DFT results

W2Mo2Ge3Si5 (Pm) by DFT-LDA → D(E) averaged from about 0.4 eV below to about 0.4 eV above EF 0.173 states/eV per atom
ordered Si3.5Ge1.5C2 (R3m), (0001) biaxial strain, ε∥ = -2.25%, ε⊥ = 0 by GFN1-xTB (tight binding) → D(E) averaged from about 0.4 eV below to about 0.4 eV above EF 0.223 states/eV per atom
Ru4Pt2NiAl7 (P4mm), uniaxial strain ∥ [110]: -2.4%, transverse dimensions constant by WC → D(E) averaged from about 0.4 eV below to about 0.4 eV above EF 0.440 states/eV per atom
ordered FeTa2S2.5Se2.5 (Cm), in the ferromagnetic phase by PBE+D3(BJ) → D(E) averaged from about 0.4 eV below to about 0.4 eV above EF 0.376 states/eV per atom, spin polarization around the Fermi energy -2.91 %, largest single-site spin moment (m_max) 0.967 Bohr magnetons
W3VSSe7 (P3m1) by PBE+D3(BJ) → D(E) averaged from about 0.4 eV below to about 0.4 eV above EF 0.169 states/eV per atom, spin polarization around the Fermi energy -20.46 %, largest single-site spin moment (m_max) 0.821 Bohr magnetons
Ta3MoS7Se (P3m1) by PBE+D3(BJ) (remark: doubtful) → D(E) averaged from about 0.4 eV below to about 0.4 eV above EF 0.471 states/eV per atom
L11 CoPt, antiferromagnetic order between adjacent (11-20) planes by GGA-PBEsol → D(E) averaged from about 0.4 eV below to about 0.4 eV above EF 1.895 states/eV per atom, largest single-site spin moment (m_max) 1.463 Bohr magnetons, energy relative to the ferromagnetically initialized state 266.9 meV per Co atom; vs experiment: CoPt (CuAuI type, P4/mmm): ordered moment 1.6 μB (for Co, ordered)
Nb2MoN3 (P-6m2) by r²SCAN → D(E) averaged from about 0.4 eV below to about 0.4 eV above EF 0.347 states/eV per atom
Fe2PSe5 (Imma) by GGA-PBEsol → D(E) averaged from about 0.4 eV below to about 0.4 eV above EF 0.842 states/eV per atom
Mg4VN4 (P-43m), ISPIN = 1 by LAK (remark: doubtful) → D(E) averaged from about 0.4 eV below to about 0.4 eV above EF 0.448 states/eV per atom
Sb (antimony) (Pm-3m) by DFT-LDA (remark: doubtful) → D(E) averaged from about 0.4 eV below to about 0.4 eV above EF 0.488 states/eV per atom
BaSr2Nb3O9 (P4/mmm), (110) biaxial strain, ε∥ = +2.4%, ε⊥ = 0 by r²SCAN → D(E) averaged from about 0.4 eV below to about 0.4 eV above EF 0.260 states/eV per atom, mean in-plane normal stress in the tension-positive convention 9.152 GPa
ordered Sn0.75Si0.75Ge0.5C (P3m1), at a pressure of 20 GPa by DFT-LDA → D(E) averaged from about 0.4 eV below to about 0.4 eV above EF 0.147 states/eV per atom
Sr3Sn2Te7 (I4/mmm), at 2 GPa by r²SCAN (remark: doubtful) → D(E) averaged from about 0.4 eV below to about 0.4 eV above EF 0.292 states/eV per atom
rhombohedral bismuth (R-3m) by GGA-PBE (remark: doubtful) → D(E) averaged from about 0.4 eV below to about 0.4 eV above EF 0.155 states/eV per atom
Ba4BiAs (Cmcm), (100) biaxial strain, ε∥ = +2.25%, ε⊥ = 0 by WC → D(E) averaged from about 0.4 eV below to about 0.4 eV above EF 0.548 states/eV per atom, strain-induced change in total energy 9.398 meV per atom, mean in-plane normal stress in the tension-positive convention 1.604 GPa
ordered ZnGa1.75Al0.25 (Amm2) by DFT-LDA → D(E) averaged from about 0.4 eV below to about 0.4 eV above EF 0.329 states/eV per atom
titanium aluminum carbide 312 MAX phase by r²SCAN → D(E) averaged from about 0.4 eV below to about 0.4 eV above EF 0.298 states/eV per atom
MgMnCo2Ag2 (P21/m), [001] axis strained uniaxially by -2.25% by GGA-PBE → D(E) averaged from about 0.4 eV below to about 0.4 eV above EF 0.915 states/eV per atom, spin polarization around the Fermi energy -25.15 %, largest single-site spin moment (m_max) 2.908 Bohr magnetons
Hf3Ti5N8 (Pmmm) by GGA-PBE → D(E) averaged from about 0.4 eV below to about 0.4 eV above EF 0.422 states/eV per atom
TaMo2ReS8 (Pmm2), (010) biaxial strain, ε∥ = -1.5%, ε⊥ = 0 by vdW-DF-C09 → D(E) averaged from about 0.4 eV below to about 0.4 eV above EF 0.388 states/eV per atom
WReS4 (Pm) by DFT-LDA → D(E) averaged from about 0.4 eV below to about 0.4 eV above EF 0.312 states/eV per atom
Pd8In3Sn (P-6m2) by r²SCAN → D(E) averaged from about 0.4 eV below to about 0.4 eV above EF 0.365 states/eV per atom
ordered Hf0.5Zr0.5TaS4 (P2/m), [010] axis strained uniaxially by -3% by r2SCAN+rVV10 → D(E) averaged from about 0.4 eV below to about 0.4 eV above EF 0.312 states/eV per atom